Simulation summary

Calculations on a free-standing 2D crystal of ScBiSeTe2 with DFT (PBE) yield a conduction band minimum below the vacuum level of 4.64 eV. Calculations on a free-standing 2D crystal of Ga2SeS with PBE+D3 (remark: doubtful) yield a conduction band minimum below the vacuum level of 4.02 eV. With r2SCAN meta-GGA, we obtain for a free-standing 2D crystal of GaCrS2I2 (remark: doubtful) a conduction band minimum below the vacuum level of 5.08 eV. Calculations on a free-standing 2D crystal of Sn2GeSe6 (both in-plane lattice constants changed by +1.5%) with DFT (PBE) yield a conduction band minimum below the vacuum level of 5.71 eV. With SCAN, we obtain for a sheet of MgAl2S4 a conduction band minimum below the vacuum level of 3.03 eV. With RPBE, we obtain for a free-standing 2D crystal of GeS (both in-plane lattice constants changed by +0.75%) a conduction band minimum below the vacuum level of 3.14 eV. With PBE0@PBE, we obtain for a free-standing 2D crystal of HfNBr (both in-plane lattice constants changed by +1%) a conduction band minimum below the vacuum level of 3.31 eV. With WC, we obtain for a free-standing 2D crystal of SnGeS2Se2 (-1% uniaxial strain along the shortest lattice vector) a conduction band minimum below the vacuum level of 5.51 eV. With DFT (PBEsol), we obtain for a free-standing 2D crystal of GeSb2Te4 (in-plane uniaxial ε = +0.5%, ⊥ shortest lattice translation) (remark: doubtful) a conduction band minimum below the vacuum level of 4.21 eV. Calculations on a free-standing 2D crystal of GeSe (both in-plane lattice constants changed by -3%) with DFT (PBE) yield a conduction band minimum below the vacuum level of 3.57 eV. Calculations on a free-standing 2D crystal of Sn4S5Se3 (in-plane uniaxial ε = +1%, ⊥ shortest lattice translation) with optB86b-vdW (remark: doubtful) yield a conduction band minimum below the vacuum level of 5.22 eV. With HSE06@PBE, we obtain for a free-standing 2D crystal of Mo2SSe3 (both in-plane lattice constants changed by +1.5%) (remark: doubtful) a conduction band minimum below the vacuum level of 3.46 eV.